niobium titanium phosphate (R3c, #161) by r2SCAN => static εr 12.6
K2Na3P3O10 (C2/c, #15) by r2SCAN => static εr 6.2
ferroelectric orthorhombic zirconia by r2SCAN => static εr 25.8 [lab value: ZrO2 (phase not stated): static permittivity 24 (approximate, gate dielectric)]
CdIn4I6 (P4/mnc) by r²SCAN and r²SCAN+rVV10 => static εr 46.2
strontium mononitride (C2/m, #12) by r²SCAN and HSE06 => static εr 13.8
Y2Ag3BiS6 (C2/m, #12) by r2SCAN => static εr 36.2
Zn2GeSe4 (I-4, #82) by r2SCAN => static εr 10.2
YAlS3 (Pnma, #62) by r2SCAN => static εr 19.5
Ba3Mn2RuO9 (R3m, #160) by r²SCAN+U and HSE06 => static εr 25.0
Na6(PO4)2·H2O (C2/c, #15) by r2SCAN => static εr 7.6
CaAs2S4 (P1, #1) by r²SCAN and r²SCAN+rVV10 => static εr 20.2
KZnAs (P-6m2, #187) by r²SCAN and r²SCAN+rVV10 => static εr 11.5
BeZnSn2As4 (I-4, #82) by r2SCAN => static εr 14.4
BaFe(AsO4)2 (C2/m, #12) by r²SCAN+U and HSE06 => static εr 12.6
indium(III) selenide (Cc, #9) by r²SCAN and r²SCAN+rVV10 => static εr 11.3 [lab value: In2Se3 (phase not stated): static permittivity 16.68]
La2ScTiO6 (P21/c, #14) by r²SCAN+U and HSE06 => static εr 26.3